Computed values

HgK₂Se (space group No. 225) by GGA-PBEsol -> bulk modulus 21 GPa
Au₂Pt₂Mo (space group No. 164) by GGA-PBEsol -> bulk modulus 221 GPa
Ru₄NbTi₃ (space group No. 47) by PET-MAD-S 1.6 (machine-learned potential) -> bulk modulus 162 GPa
Au₃Ag₅V₂ (space group No. 38) by GGA-PBEsol (remark: doubtful) -> bulk modulus 139 GPa
AlWMoTi₃ (space group No. 139) by EAM (force field) (remark: doubtful: it relaxed to a cell whose proportions differ from the given one's by over 8%) -> bulk modulus 143 GPa
AuKRbAs (space group No. 40) by MACE-MPA-0 (machine-learned potential) -> bulk modulus 20 GPa
MgCa₂NAs (space group No. 123) by GGA-PBEsol -> bulk modulus 73 GPa
CsNa2P (space group Pmmn) by GGA-PBEsol -> bulk modulus 16 GPa
HfNi2P2 (space group I4/mmm) by GGA-PBEsol -> bulk modulus 199 GPa
MgGeAsP (space group I212121) by r2SCAN meta-GGA -> bulk modulus 66 GPa
HfV3C2N2 (space group P3m1) by GGA-PBEsol -> bulk modulus 288 GPa
LaAgOSe (space group P4/nmm) by HSE06 hybrid DFT -> bulk modulus 71 GPa
TaGeSe2 (space group P-6m2) by PET-MAD-S 1.6 (machine-learned potential) -> bulk modulus 64 GPa
Ti2WCu (space group P4/mmm) by PET-OMat-S (machine-learned potential) -> bulk modulus 143 GPa
YZrSb (space group P4/nmm) by GGA-PBEsol -> bulk modulus 90 GPa
GaInPoSe₂ (space group No. 9) by r2SCAN meta-GGA -> bulk modulus 20 GPa
In₂Sc₆O (space group No. 225) by GGA-PBEsol -> bulk modulus 83 GPa
SnInCu (space group No. 186) by PET-OMat-S (machine-learned potential) -> bulk modulus 52 GPa
AlNb₂TiC₂ (space group No. 194) by PET-MAD-S 1.6 (machine-learned potential) -> bulk modulus 186 GPa
sodium arsenide (space group No. 194) by GGA-PBEsol -> bulk modulus 24 GPa; vs experimental value: bulk modulus 24.5 GPa (α)
YLaAg₄ (space group No. 216) by PET-OMAD-S (machine-learned potential) -> bulk modulus 72 GPa
MgMoZr₂ (space group No. 123) by SevenNet-l3i5 (machine-learned potential) (remark: doubtful: it relaxed to a cell whose proportions differ from the given one's by over 8%) -> bulk modulus 79 GPa
Fe4Al3GaGe4 (space group I4mm) by HSE06 hybrid DFT -> bulk modulus 150 GPa
Pt₂PdAs₂ (space group No. 166) by HSE06 hybrid DFT -> bulk modulus 152 GPa